At the revPBE level, a two-dimensional structure of Ge$_2$SSe shows an E$_{vac}$ − E$_{CBM}$ of 3.14 eV.
According to LAK, MgCdZnO$_3$ (space group P3m1, trigonal) has a theoretical max. energy gap near E$_F$ of 1.917 eV and a theoretical energy gap between occupied and unoccupied states of 1.917 eV.